crystal & space group & system & method & remark & calculated E$_{gap}$ [eV] \\
\hline
PdPtSe$_2$S$_2$ & - & 2D sheet, strained +1.6% along both in-plane axes & HSE & - & 1.84 \\
Rb$_2$SBr$_3$I$_3$ & R3m & under +4.5% shear between [0001] and [1$\bar{1}$00] & GGA-PBEsol & - & 0.54 \\
TiGeO4 & Pnc2 & - & GGA-PBEsol & - & 2.44 \\
AuRbC$_2$N$_2$ & R$\bar{3}$ & - & HSE06@PBE & - & 4.25 \\
In$_2$SeS & P$\bar{6}$m2 & ordered P$\bar{6}$m2 structure with 0% unlike-atom pairs & PBEsol0 & - & 1.82 \\
AgBiO2 & Pmc21 & +2% biaxial strain in the (001) plane & HSE06@PBE & doubtful: the k-points may have missed a band edge, or a crossing of bands & 1.77 \\
ZrSn3Se8 & P-3m1 & -1.5% biaxial strain in the (0001) plane & PBE0@PBE & - & 1.63 \\
Mo$_3$TaS$_8$ & Imm2 & - & vdW-DF & - & 0.00 \\